Calculated properties

Li4NH [I41/a], (110) surface, 8.5 Å film | r2SCAN meta-GGA | surface energy 0.87 J/m²
Ti4C3N [R-3m], neutral N_C (site 1 of 2), supercell of 32 atoms | DFT (PBEsol) | density of states within about 0.4 eV of the Fermi level 0.254 states/eV per atom
CuAuGe2 [P-3m1], (10-10) surface, film 6.9 angstroms in thickness | DFT (PBE) | work function 4.27 eV
Ga2SeS [Pmn2_1], (1 0 0) surface, film 5.6 angstroms in thickness | DFT (PBEsol) | surface energy 0.68 J/m²
Ti2BaAs2O [P4/mmm], neutral V_O, 24-atom simulation cell, with respect to the elemental phases | SevenNet-0 (machine-learned potential) | defect formation energy 5.25 eV
TaSi3C2Ge2 [Pm], B substituting for C (4-fold site), 12.5% B | r2SCAN+SOC | density of states within about 0.4 eV of the Fermi level 0.250 states/eV per atom
GePb3C3Sn [P3m1] | r2SCAN+rVV10 | density of states within about 0.2 eV of the Fermi level 0.144 states/eV per atom
Nb2AsP [Imm2], Ge_As, x_Ge = 20% | DFT (PBEsol) | lattice constant a 3.350 Å | lattice constant b 3.416 Å | lattice constant c 11.44 Å | mean distance from the doped site to its 6 nearest neighbours 2.606 Å | change in volume per atom 0.126 %